At the PBEsol level, monoclinic HfO2 of space group P21/c doped with Y (12.5% of cation sites) and Ge (6.25% of cation sites), compensated by vacancies on 3.12% of O sites (fully relaxed, single Hf26Y4Ge2O62 SQS) shows a mean static relative permittivity at constant strain of 17.7, an ε_min^S (static, smallest principal value) of 15.1, an intermediate principal static dielectric constant at constant strain of 18.3 and a maximum principal value of the clamped static dielectric tensor (constant strain) of 19.7.
At the HSE06 level, polar orthorhombic HfO2 (space group 29) with cation-site Pr at 18.8% and compensating O vacancies on 4.69% of the O sublattice (fully relaxed, single Hf26Pr6O61 SQS) (remark: the polar phase is strongly distorted) shows a mean static relative permittivity at constant strain of 23.3, an ε11^S (static, a = long axis) of 21.6, a static dielectric constant along b at fixed strain of 23.9 and a static relative permittivity εr along the polar c-axis at constant strain of 24.3.
According to LDA, Gd/F co-substituted tetragonal HfO2 of space group P42/nmc, with Gd on 12.5% of cation sites and F on 6.25% of anion sites (fully relaxed, single Hf28Gd4O60F4 SQS) (remark: the same calculation in r2SCAN+rVV10 missed its lab check; the tetragonal cell is distorted, and is tetragonal only on average) has a mean static relative permittivity at constant strain of 46.3, an ε_min^S (static, smallest principal value) of 21.5, an intermediate principal static dielectric constant at constant strain of 34.7 and a maximum principal value of the clamped static dielectric tensor (constant strain) of 82.8.
At the HSE06 level, Al/Cl co-substituted tetragonal Hf0.5Zr0.5O2 of space group P42/nmc, with Al on 6.25% of cation sites and Cl on 3.12% of anion sites (fully relaxed, single Hf15Zr15Al2O62Cl2 SQS) (remark: the same calculation in r2SCAN+rVV10 missed its lab check; the tetragonal cell is distorted, and is tetragonal only on average; the cell is held, and may deform if free) shows a mean static relative permittivity at constant strain of 53.1, an ε_min^S (static, smallest principal value) of 18.4, an intermediate principal static dielectric constant at constant strain of 55.9 and a maximum principal value of the clamped static dielectric tensor (constant strain) of 84.9.